Calculated properties

At the B2GP-PLYP-D3(BJ)//ωB97X-D3(BJ) level, the gas-phase dissociative electron attachment e⁻ + CoCp(C2Me2) → Co(C2Me2)⁻ + Cp (C2Me2: 2-butyne) (remark: not checked against measurements; a ground state's spin is unsure; spin-contaminated) shows a thermochemical threshold energy at 0 K of 3.66 eV.

At the r²SCAN-D4//ωB97X-D3(BJ) level, the gas-phase ion-pair formation e⁻ + BH(tBu)2 → BH(tBu)⁺ (rearranged) + tBu⁻ + e⁻ (remark: not checked against measurements) shows a thermochemical threshold energy at 0 K of 9.51 eV.

According to r²SCAN-D4//ωB97X-D3(BJ), the gas-phase dissociative ionization e⁻ + Pt(C2Me2)(CO)2 → Pt(CO)2 + MeC≡CMe⁺ + 2 e⁻ (C2Me2: 2-butyne) (remark: not checked against measurements) has a thermochemical threshold energy at 0 K of 10.44 eV.

At the B2GP-PLYP-D3(BJ)//ωB97X-D3(BJ) level, the gas-phase ion-pair formation e⁻ + Sn(NMe2) → Sn⁻ + NMe2⁺ (rearranged) + e⁻ (remark: not checked against measurements) shows a thermochemical threshold energy at 0 K of 7.22 eV.